Simulation summary

[r2SCAN on r2SCAN+rVV10 geometries] Ru(0001) with a quarter monolayer of atomic oxygen adsorbed at hcp hollows in a (2×2) arrangement, intact adsorbed NO, coverage 0.99 per nm²: work function with the adsorbate = 5.26 eV
[r2SCAN on r2SCAN+rVV10 geometries] Mo(110) with half a monolayer of O adsorbed at three-fold hollows in a (2×1) pattern, reacted W(CO)6 (split into C5O5W (on Mo and O) and CO (on Mo)), coverage 0.89 per nm² (remark: other products may be lower): work function with the adsorbate = 5.19 eV
[r2SCAN on r2SCAN+rVV10 geometries] bare RuAl (110) substrate, intact adsorbed SiH3(NiPr2), coverage 1.00 per nm² (remark: at best metastable, as a reacted form is lower): work function with the adsorbate = 3.99 eV
[r2SCAN on r2SCAN+rVV10 geometries] Ir(111) surface with a 1/4 ML (2×2) oxygen overlayer in fcc hollow sites, intact adsorbed CO, coverage 0.98 per nm²: work function with the adsorbate = 5.85 eV